Computed values

DFT-r2SCAN run on La3IrPd2Sn3 [P-62m] finished: mean atomic volume = 24 Å³/atom
DFT-r2SCAN run on (110)-oriented CdSn3Te4 surface [P4/mmm], 12.4-Å-thick slab finished: average nearest-neighbor distance = 2.956 Å, distance between the top and bottom atomic planes of the slab = 9.577 Å, shortest interatomic distance = 2.909 Å
DFT-HSE06 run on W3GeSi5 [Fmm2], Bi atom occupying a Si lattice site (Bi_Si) (next to 1 Ge, 4 Si and 5 W), 1/15 substitution (remark: doubtful: it includes the strain energy of another functional's geometry) finished: substitution energy E_sub = 4.4 eV
PET-MAD-S 1.6 (machine-learned potential) run on Ba3Al4 [Immm] finished: incompressibility = 27 GPa
SevenNet-l3i5 (machine-learned potential) run on (110)-oriented Pt5Cu surface [C2/m], 8.0-Å-thick slab finished: E_surf = 1.5 J/m^2
BEEF-vdW run on 1T-vanadium(IV) sulfide, Cd atom occupying a vanadium lattice site (Cd_V), 1/9 substitution (remark: doubtful: it relaxed to a cell whose proportions differ from the given one's by over 8%) finished: average DOS within approximately ±0.4 eV of the Fermi level = 0.680 states/eV per atom, spin polarization P close to the Fermi level = 40.26 %, net spin magnetic moment per cell = 5.186 μ_B, largest local spin magnetic moment μ_spin = 0.841 μ_B
DFT-HSE06 run on Zr3W3Al2C4 [P3m1], Ta atom occupying a Zr lattice site (Ta_Zr) (site 2 of 3), 1/12 substitution finished: average DOS within approximately ±0.4 eV of the Fermi level = 0.325 states/eV per atom
vdW-DF3-opt2 run on HfTi3C2N2 [P4/mmm], neutral N vacancy (V_N) (next to 6 Ti), simulation box of 32 atoms finished: average DOS within approximately ±0.4 eV of the Fermi level = 0.290 states/eV per atom